Calculated properties

SiO₂/Si₀.₇₅Ge₀.₂₅(001) strained to Si, Si dangling bond (backed by two Si and one Ge, a model of the Pb1 centre) with added Br near the interface, 1.0 angstroms inside the Si₀.₇₅Ge₀.₂₅ from interface 1 by HISS (remark: one site in one model; the site was built around H, so may be tight; a lower structure may be missing; its depth differs with its charge; not checked against measurements) -> detachment energy of bromine as a free atom, with the charge state staying at 0 2.23 eV, binding energy with respect to free atomic bromine (positive if favorable) for a Fermi level at the Si₀.₇₅Ge₀.₂₅ valence band edge 2.23 eV, Br removal energy referenced to the free atom at EF = (Ec + Ev)/2 of Si₀.₇₅Ge₀.₂₅ (positive if bound) 2.23 eV, Br binding energy relative to the gas-phase atom (positive when bound, electron chemical potential at the Si₀.₇₅Ge₀.₂₅ CBM) 2.16 eV